{"compound": "lithium hydroselenide (LiHSe)", "space_group": "Cc, No. 9", "method": "r2SCAN meta-GGA", "strong-absorption onset (α = 10 μm⁻¹) [eV]": 5.133, "reflectivity R(λ = 589 nm) [%]": 10.38, "refractive index at 589 nm": 1.950, "imaginary part of the refractive index at 589 nm": 0.000, "refractive index at 193 nm": 2.548, "imaginary part of the refractive index at 193 nm": 1.166}
{"compound": "TeS2", "space_group": "P41212", "method": "r2SCAN meta-GGA", "strong-absorption onset (α = 10 μm⁻¹) [eV]": 1.519, "reflectivity R(λ = 589 nm) [%]": 41.79, "refractive index at 589 nm": 4.132, "imaginary part of the refractive index at 589 nm": 1.435, "refractive index at 193 nm": 1.119, "imaginary part of the refractive index at 193 nm": 1.446}
{"compound": "SiGe", "space_group": "P-4m2", "method": "DFT (PBEsol)", "strong-absorption onset (α = 10 μm⁻¹) [eV]": 1.851, "reflectivity R(λ = 589 nm) [%]": 47.96, "refractive index at 589 nm": 5.232, "imaginary part of the refractive index at 589 nm": 1.175, "refractive index at 193 nm": 0.733, "imaginary part of the refractive index at 193 nm": 2.602}
{"compound": "cubic boron nitride", "system": "+2.4% shear strain between [110] and [001]", "method": "HSE06 hybrid DFT", "strong-absorption onset (α = 10 μm⁻¹) [eV]": 10.47, "reflectivity R(λ = 589 nm) [%]": 11.54, "refractive index at 589 nm": 2.029, "imaginary part of the refractive index at 589 nm": 0.000, "refractive index at 193 nm": 2.193, "imaginary part of the refractive index at 193 nm": 0.000, "experiment": "unstrained BN (cubic, F-43m): refractive index = 2.11 (at 500 nm, 298 K)"}